Simulation summary

Task: estimate the PBEsol+D3(BJ) result for rock salt burnt lime in Fm-3m, No. 225.
Answer: calculated E_g 3.57 eV
When it is measured, the band gap is 7.09 eV (rock-salt).